1. monoclinic ordered Hf0.5Ti0.5MoO4 in P2/m, +1.5% uniaxial strain along [001]: SevenNet-l3i5 (machine-learned potential) volume per atom 11.9 Å3/atom